WTiC2 (Pmm2) | PBEsol | compression modulus 293 GPa